DFT results

vacancy-ordered double perovskite ZrCs₂Br₆ [Fm-3m]; GGA-PBEsol; static permittivity: 7.6
NaSc2BiO6 [R3], at 8 GPa; SevenNet-0 (machine-learned potential); volume: 12.4 Å³/atom
NbCu2Zn3 [P4/mmm]; r²SCAN; resistivity times mean free path, ρλ (along c): 12.87 10⁻¹⁶ Ω m²
trigonal Zn₅CdS₃Te₃ [P3m1]; GGA-PBEsol; volume: 24.3 Å³/atom
tetragonal ordered Hg₀.₈Zn₀.₂S [I-4m2]; SevenNet-0 (machine-learned potential); volume: 25.6 Å³/atom
rhombohedral Ti₂Ge₅C₇ [R3m], biaxially strained by +1.2% in the (0001) plane; r2SCAN+D3(BJ)-ATM; energy relative to the unstrained cell: 4.610 meV/atom; mean in-plane stress, positive in tension: 4.925 GPa
tetragonal AgIr₂Sc₃ [P4/mmm]; DFT-LDA; lowest optical phonon at the zone centre (negative if imaginary): 80.78 cm⁻¹
TiV2Co6Sn3 [Immm]; r²SCAN; lattice constant a: 4.233 Å; lattice constant b: 6.039 Å; lattice constant c: 12.71 Å; density: 8.790 g/cm³; mean distance to the nearest neighbour: 2.590 Å; shortest distance from Sn to its first shell of neighbours: 2.587 Å
trigonal Al₃CuNiPt [P3m1]; r2SCAN+rVV10; volume: 12.9 Å³/atom
monoclinic HfLi₂Ca₂Se₅ [C2/m]; r²SCAN; hole mass (harmonic mean over directions): 0.435 m_e; highest zone-centre vibration of the computed cell: 421.8 cm⁻¹
Cs3ReO4 [I-42m]; r²SCAN; lattice constant a: 6.767 Å; lattice constant c: 8.397 Å; density: 5.605 g/cm³; mean distance to the nearest neighbour: 2.264 Å
Al2PSb [R3m], +2.4% biaxial strain in the (0001) plane; r²SCAN; volume: 25.7 Å³/atom